DFT results

Rh(211) with adsorbed CH3CH2CH | RPBE//rev-vdW-DF2 (remark: the same calculation in rev-vdW-DF2 missed its lab check) | formation energy w.r.t. CH4(g) + H2(g): 2.46 eV
α-quartz SiO2(0001) with 9.7 geminal silanols per nm², etch step (*O)2Si(OH)2 + HF(g) + HF(g) → (*O)SiF(OH)2 + *OH + HF(g) (HF breaking the Si-O back bond, with a second HF as the proton's relay), 1.44 nm² cell | ωB97M-V//r2SCAN+rVV10 (remark: not checked against measurements; a better way to the gas may need less) | product desorption energy: 0.43 eV
SiC [F-43m], Sb on Si's site at the intrinsic stacking fault on (111), charge +1 | r2SCAN (VASP) (remark: not checked against measurements; uncertain by about 0.01 eV from the potential step across the fault) | dopant segregation energy at the site closest to the fault plane, taken from the side of the polar fault with the lower dopant energy, negative values meaning segregation is favored: 0.096 eV | minimum segregation energy over sites near the planar fault, for the side of the polar fault on which the defect has the lower energy, negative if bound to the fault: 0.024 eV
reaction of HfCl4 with H2O2 to form Hf(OOH)Cl3 and HCl in the gas phase | ωB97X-D3(BJ) | new Hf–O bond length in the first product: 2.00 Å | MBO(Hf–O) for the new bond in the first product: 1.27 | Hirshfeld partial charge on the Hf atom of the first product: 0.67 e | length of the new hydrogen–chlorine bond in the second reaction product: 1.28 Å | MBO of the newly formed H–Cl bond in product 2: 0.99
the reaction Ru(CH3C(CH)CHC(CH2)CH3)(dmpd)* → Ru(dmpd)* + CH3C(CH)CHC(CH2)CH3* on Ru(10-15), dmpd: 2,4-dimethylpentadienyl | r2SCAN+rVV10//rev-vdW-DF2 (remark: the same calculation in rev-vdW-DF2 missed its lab check; the barrier may be far too high, as the path may not begin at the reactant's lowest pose) | activation barrier relative to the adsorbed reactant: 1.23 eV
polar o-HfO2 with 6.25% of the cations replaced by In and 1.56% of the O sites left vacant as compensation, (001) film, ε_xx = ε_yy = +2%, single SQS cell (Hf30In2O63) | r2SCAN+rVV10 | effective coordination number around In: 6.1 | average bond distance of In to its bonded neighbors: 2.200 Å | effective coordination number around Hf: 6.6 | average bond distance of Hf to its bonded neighbors: 2.141 Å | effective coordination number around O: 3.4 | average bond distance of O to its bonded neighbors: 2.144 Å
Ir [Fm-3m, no. 225], substitutional Ga on the Ir site at the 1/2⟨110⟩ edge dislocation, 1/2⟨110⟩(111) slip system, dislocation line along ⟨112⟩, one defect every 9.4 Å along the dislocation | r2SCAN on PBEsol geometries (remark: this method missed its lab check in other metals) | defect–dislocation binding energy, positive for attraction: 0.68 eV
the gas-phase ligand exchange Al(N(CH3)2)3 + AlH3 → AlH(N(CH3)2)2 + AlH2(N(CH3)2) | ωB97X-D3(BJ) | new Al–H bond length in the first product: 1.58 Å | MBO(Al–H) for the new bond in the first product: 0.98 | Hirshfeld partial charge on the Al atom of the first product: 0.53 e | length of the new aluminum–nitrogen bond in the second reaction product: 1.77 Å | MBO of the newly formed Al–N bond in product 2: 1.20 | Hirshfeld partial charge q(Al) in the second product: 0.49 e